Computed values

formula, space group, system, theory, isomeric shift of Np referred to NpAl2 [mm/s]
Cs2MnNpO6, I4/mmm, 237Np nuclear gamma resonance (NGR) spectrum, r2SCAN, -78
Na2SrNpTe4, P2/m, 237Np nuclear gamma resonance (NGR) spectrum, r2SCAN+rVV10, 5
MnNpCl5, C2/c, 237Np nuclear gamma resonance (NGR) spectrum, r2SCAN, 31
La3NpP2N8, P-3m1, 237Np Mössbauer spectrum, r2SCAN, -36